{"formula": "Ru3PtAl4", "sg": "R-3m", "xc": "PET-OMat-S (machine-learned potential)", "elastic modulus C44 [GPa]": 110.0, "ν_VRH": 0.260, "speed of sound (longitudinal, polycrystalline) [km/s]": 6.130, "speed of sound (shear waves, polycrystal) [km/s]": 3.490, "Debye temperature from elastic constants [K]": 483.1}